Calculated properties

PBE0-D3(BJ)//ωB97X-D3(BJ) gives the gas-phase ion-pair formation e⁻ + AlCpH → AlCp⁺ + H⁻ + e⁻ (remark: not checked against measurements) a thermochemical threshold energy at 0 K of 8.10 eV.
PBEsol gives amorphous-phase Ru2Si (generated by melt quenching) (remark: a learned potential made the glass) a typical distance from Si to the nearest Si of 2.74 Å, a typical distance from Si to the nearest Ru of 2.35 Å and a typical distance from Ru to the nearest Ru of 2.61 Å.
ωB97M-V//ωB97X-D3(BJ) predicts that the gas-phase dissociation NHEt⁺ (rearranged) → MeCH=NH⁺ + H (parent molecule: ethylaminyl radical) (remark: not checked against measurements) has a dissociation energy at 0 K of 5.21 eV.
r2SCAN predicts that wurtzite GaN with Gd on 33.3% of the cation sites ((0001) film at 0% biaxial strain, one quasi-random Ga32Gd16N48 cell, single domain) (remark: the same calculation in r2SCAN+rVV10 missed its lab check) has a piezoelectric constant d33,f of a clamped film (along its normal) of 6.83 pm/V.